Calculated properties

Q: What does GGA-PBEsol give for In4AlP5 (indium aluminum phosphide) [Imm2] (at 6 gigapascals)?
A: The orientationally averaged effective hole mass (harmonic average) is 0.208 m0.

Q: What does GGA-PBEsol give for La2ZnTiO6 (lanthanum zinc titanium oxide) [R-3] (biaxially strained by -1% in the (0001) plane) (remark: doubtful)?
A: The orientationally averaged effective hole mass (harmonic average) is 0.883 m0.

Task: estimate the GGA-PBEsol result for ZrHfBaCaO6 [Pm] (+3% strain along [100], no Poisson relaxation) (remark: doubtful).
Answer: orientationally averaged effective hole mass (harmonic average) 1.995 m0

Task: estimate the GGA-PBE result for TlAlF4 [I4/mcm].
Answer: orientationally averaged effective hole mass (harmonic average) 1.329 m0

Task: estimate the r²SCAN result for SnGa8GeO16 [P-1] (biaxially strained by -1% in the (010) plane) (remark: doubtful).
Answer: orientationally averaged effective hole mass (harmonic average) 3.205 m0

Task: estimate the GGA-PBEsol result for MgScGaO4 (magnesium scandium gallium oxide) [R3m].
Answer: orientationally averaged effective hole mass (harmonic average) 1.458 m0

Task: estimate the GGA-PBE result for HfZrGe2O8 [C222] (remark: doubtful).
Answer: orientationally averaged effective hole mass (harmonic average) 5.001 m0

Q: What does GGA-PBE give for a sheet of Mo2S3Se (+1% biaxial strain in its plane)?
A: The orientationally averaged effective hole mass (harmonic average) is 2.699 m0, the E(ε) − E(0) is 2.514 meV atom⁻¹ and the mean in-plane 2D stress (positive = tensile) is 1.493 N/m.

Q: What does GGA-PBE give for Si3GeN4SeO [P1] (biaxially strained by +1.5% in the (100) plane) (remark: doubtful)?
A: The orientationally averaged effective hole mass (harmonic average) is 3.411 m0.

Q: What does GGA-PBEsol give for AgTaO3 (silver tantalum oxide) [R-3c] (+0.75% [0001] uniaxial strain)?
A: The orientationally averaged effective hole mass (harmonic average) is 1.605 m0, the E(ε) − E(0) is 0.304 meV atom⁻¹ and the σ_uniaxial (tensile > 0) is 1.210 GPa.

Q: What does DFT-LDA give for cubic HfO2?
A: The orientationally averaged effective hole mass (harmonic average) is 0.712 m0.

Task: estimate the LAK result for PbSnCs2Cl3Br3 [Pm] (at 4.5 gigapascals).
Answer: orientationally averaged effective hole mass (harmonic average) 0.253 m0